First-principles data

hafnium incorporated at one Si lattice site 4.5 Å beneath the CoSi₂(111) surface (Si-terminated) by r²SCAN+rVV10 on rescaled rev-vdW-DF2 geometries (remark: the same calculation in rev-vdW-DF2 missed its lab check on pure metals; the thin clean slab is slightly more stable with its upper planes slid) → substitution energy (Hf taken from solid Hf, Si returned to solid Si) 0.59 eV, segregation energy (from the like site 6.1 Å deep, negative if this site is favored) 0.00 eV
NO adsorbed on Si-terminated hexagonal MoSi2(10-11) by rev-vdW-DF2 (remark: some starts fell apart, so it may be short-lived) → shortest bond from adsorbate N to surface Si 1.82 Å, shortest bond from adsorbate O to surface Si 1.74 Å, shortest bond from adsorbate O to surface Mo 2.37 Å, N-O bond length within the adsorbate 1.54 Å
amorphous In-Ga-Zn oxide (In:Ga:Zn = 3:1:2), In atom (bonded to 6 O at 2.11 to 2.49 Å), defect-free, quenched sample 4 by r²SCAN with semicore states (remark: such values missed their lab check, which had only other elements; a learned potential made the glass) → quadrupole coupling C_Q of ¹¹⁵In -196 MHz
4H-SiC in P6₃mc, Nᵢ–Nᵢ pair, 4H polytype, charge -2, Cs symmetry, local vibrational mode: the 2nd highest of 6 found about its light atoms, mainly a stretch of C-N by r²SCAN (remark: further local modes may be missing) → isotope shift of the harmonic wavenumber (¹⁵N in place of ¹⁴N at both of the defect's N) -19.7 cm-1, isotope shift of the harmonic wavenumber (¹³C in place of ¹²C at a C 1.44 Å from the defect's N) -17.5 cm-1
a-In–Ga–Zn–O with cation ratio In:Ga:Zn = 1:1:4, metal with a share of the trapped electrons at an O vacancy (charge 0) by r²SCAN ΔSCF (remark: not checked against measurements; a learned potential made the glass; some sites may ionize in a larger cell) → core-level In 3d binding-energy shift (relative to its element's mean in the defect-free film, mean over 6 sites where that is In) -0.34 eV, core-level In 3d binding-energy shift (relative to its element's mean in the defect-free film, lowest of 6 sites where that is In) -0.82 eV, core-level In 3d binding-energy shift (relative to its element's mean in the defect-free film, highest of 6 sites where that is In) 0.22 eV, scatter (1σ) of the core-level In 3d binding-energy shift (over 6 sites where that is In) 0.33 eV
gaseous C3H6, name: propene by binary-encounter-Bethe (BEB) theory on Hartree-Fock orbitals with an ωB97M-V threshold (remark: not checked against measurements) → electron energy at the peak of the ionization cross section 74 eV
amorphous InGaZnO4 of low density (4.75 g/cm³), O atom (bonded to 2 In and 1 Zn at 1.89 to 2.11 Å), defect-free, quenched sample 5 by r²SCAN with semicore states (remark: such values missed their lab check; a learned potential made the glass) → quadrupole coupling C_Q of ¹⁷O 5.32 MHz
α-cristobalite SiO₂(101) surface with 4.9 single silanol groups per nm², Cl atom (in Cl4W; bonded to W; Cl-W 2.25 Å; one of 2 alike) of the adsorbed product of the step O-H* + WCl5 → O-WCl4* + HCl, surface coverage 0.61 nm⁻² by HSE06 ΔSCF on r²SCAN+rVV10 geometries (remark: not checked against measurements; the product may have lower forms; less sure, as electrons probably drifted into a level that the hole pulls down) → core-level Cl 2p3/2 binding-energy shift (relative to Cl bonded to H in gaseous HCl) -1.70 eV